When the titanium-zirconium pair (Ti_Hf–Zr_Hf) in o-HfO2 (Pca21) (charge -1, spin 1/2, about C1 symmetry, nucleus: O with 3 Hf at 2.09 to 2.20 Å and 1 Ti at 2.18 Å, 2.18 Å from the atom with the most spin) is calculated with DD-PBE0 on HSE06 geometries (remark: the electron may be partly the host's own), the Fermi contact hyperfine coupling a_iso of ¹⁷O is 1.76 MHz, the A_dip(¹⁷O) (A∥ = A_iso + 2A_dip) is -2.09 MHz, the ¹⁷O quadrupolar coupling constant C_Q is -1.54 MHz and the integrated spin magnetization in the atom's Voronoi volume is 0.013 electrons.